Calculated properties

Task: estimate the rev-vdW-DF2 result for an adlayer of atomic Si on Al/Cu-terminated θ-CuAl2(101) (1.41 nm² cell) (remark: lies above a mixture of thinner and denser layers in rev-vdW-DF2).
Answer: eΦ at an adsorbate coverage of 10.7 per nm² 4.73 eV and Bader net charge per adsorbed species (mean) at 10.7/nm² -0.49 e

Q: What does RPBE on rescaled r2SCAN geometries give for a freestanding 0.55 nm thick membrane with (001) surface orientation, made of orthorhombic zirconium disilicide [#63] (thickness of 3 atomic planes) (remark: this method missed its lab check on elements' work functions)?
A: The Φ is 4.14 eV.

Q: What does r2SCAN+rVV10 give for C54-TiSi2(001), restructured from the clean surface, after adsorbing 15.3 O per nm² (simulation cell with a 1.57 nm² cross-section parallel to the surface) (remark: a rebuilt layer, which a real surface needn't reach)?
A: The surface work function is 4.72 eV and the ΔWF vs. unmodified surface is 0.21 eV.

Task: estimate the PBEsol on rescaled r2SCAN geometries result for a suspended 0.49 nm diameter [001]-oriented nanowire of tetragonal ditantalum silicide [#140] (6-atom Ta4Si2 repeat unit) (remark: this method missed its lab check on elements' work functions; counted from a Fermi level inside its gap; run without spin, though it may be magnetic).
Answer: Φ 4.22 eV